DFT results

formula, symmetry, case, method, result
CaZn2Si2, C2/m, (021) surface, r2SCAN+rVV10, work function 4.27 eV
CdAlSbTe, Pmn21, -, "an optimally tuned hybrid (PBE-based, with a spin-orbit correction)", "theoretical excess of the least direct gap over the band gap, by the optimally tuned hybrid 0.00 eV"